{"compound": "BaMgH4 (barium magnesium hydride)", "space_group": "Cmcm, No. 63", "system": "bismuth dopant on a magnesium site (Bi_Mg), 1 in 8", "method": "LDA", "remark": "doubtful: it includes the strain energy of another functional's geometry", "substitution energy [eV]": 3.85}